Calculated properties

When Sr3H5Cl [#63] is calculated with r2SCAN, the electron effective mass m_e* along the a direction is 0.94 m₀, the b-axis electron effective mass is 1.1 m₀ and the electron effective mass along the c axis is 1.2 m₀.
We ran r2SCAN+rVV10 on BiIn2Te4 [#126] and found that its m_n* parallel to the (001) plane is 0.55 m₀ and its electron effective mass along the c axis is 0.21 m₀.
When K5Pb2F13 [#12] is calculated with r2SCAN, the effective mass of electrons at an angle of 15° to the normal of the ab plane is 1.0 m₀, the b-axis electron effective mass is 1.2 m₀ and the conduction-band effective mass at 15° from the a axis is 1.4 m₀.
When Cs2ZnTe2 [#72] is calculated with r2SCAN+rVV10, the electron effective mass along the c axis is 0.36 m₀, the electron effective mass m_e* along the a direction is 3.9 m₀ and the b-axis electron effective mass is 4.3 m₀.
When C7H5Cl2FN2O3 [#2] is calculated with r2SCAN+rVV10, the m_e* (17° from [1−1−1]) is 1.6 m₀, the m_e* (21° from [111]) is 2.6 m₀ and the electron effective mass m* along a direction tilted 25° from the reciprocal axis b* is 5.5 m₀.
We ran r2SCAN+U+rVV10 on CsNa2TiCl6 [#1] and found that its m_e* (10° from [101]) is 6.2 m₀, its m_e* (19° from [11−1]) is 26 m₀ and its m_e* (25° from [011]) is 36 m₀.
We ran r2SCAN+rVV10 on C8H5F6NO4S2 [#43] and found that its electron effective mass m_e* along the a direction is 1.8 m₀.
When kyanite-type Al2GeO5 [#2] is calculated with r2SCAN, the electron effective mass m* along a direction tilted 18° from the reciprocal axis b* is 0.43 m₀, the electron effective mass m_e* at 18° from c is 0.44 m₀ and the conduction-band effective mass at 8° from the a axis is 0.44 m₀.
We ran r2SCAN on monazite-type AmPO4 and found that its conduction-band effective mass at 5° from the a axis is 8.9 m₀ and its effective mass of electrons at an angle of 5° to the normal of the ab plane is 40 m₀.
We ran r2SCAN+rVV10 on Rb2LaCeTe4 [#10] and found that its b-axis electron effective mass is 13 m₀ and its electron effective mass m_e* along the a direction is 33 m₀.
When RbSeH [#11] is calculated with r2SCAN+rVV10, the m_e* (13° from [101]) is 0.45 m₀ and the electron mass transverse to that direction is 0.33 m₀.
We ran r2SCAN on BaCuAlP2 [#67] and found that its electron effective mass along the c axis is 0.27 m₀, its electron effective mass m_e* along the a direction is 0.33 m₀ and its b-axis electron effective mass is 0.42 m₀.
We ran r2SCAN on GeNb2O6 [#15] and found that its b-axis electron effective mass is 1.7 m₀, its effective mass of electrons at an angle of 34° to the normal of the ab plane is 1.7 m₀ and its conduction-band effective mass at 34° from the a axis is 2.7 m₀.
We ran r2SCAN on TlBa2RuO6 [C2/m] and found that its conduction-band effective mass at 14° from the a axis is 0.32 m₀, its b-axis electron effective mass is 0.33 m₀ and its effective mass of electrons at an angle of 14° to the normal of the ab plane is 0.36 m₀.
When C12H11Br2NO2 [#2] is calculated with r2SCAN+rVV10, the conduction-band effective mass at 19° from the a axis is 11 m₀, the electron effective mass m_e* at 8° from c is 14 m₀ and the electron effective mass m* along a direction tilted 19° from the reciprocal axis b* is 21 m₀.
When La2CuTiO6 [P21/c] is calculated with r2SCAN, the b-axis electron effective mass is 1.4 m₀ and the electron effective mass m_e* along the a direction is 1.5 m₀.
We ran r2SCAN on Ruddlesden-Popper Ca3Ti2O7 and found that its electron effective mass along the c axis is 0.56 m₀ and its b-axis electron effective mass is 0.72 m₀.
We ran r2SCAN+rVV10 on WMo2Se2S4 [P3m1] and found that its m_n* parallel to the (001) plane is 0.44 m₀.
When C10H13BrO4S [P-1] is calculated with r2SCAN+rVV10, the electron effective mass m* along a direction tilted 4° from the reciprocal axis b* is 12 m₀ and the m_e* (19° from [10−1]) is 39 m₀.
We ran r2SCAN on InZrTaO6 [#163] and found that its m_n* parallel to the (001) plane is 0.76 m₀ and its electron effective mass along the c axis is 1.0 m₀.
We ran r2SCAN on KMoTeO6 [#163] and found that its m_n* parallel to the (001) plane is 1.2 m₀.
We ran r2SCAN+rVV10 on CaSn3Te4 [#139] and found that its m_n* parallel to the (001) plane is 0.17 m₀ and its electron effective mass along the c axis is 0.13 m₀.
When CdCN2 [#166] is calculated with r2SCAN, the m_n* parallel to the (001) plane is 0.68 m₀ and the electron effective mass along the c axis is 0.70 m₀.
When ZnNi3B4O10 [P1] is calculated with r2SCAN+U, the electron effective mass m_e* along the a direction is 5.0 m₀.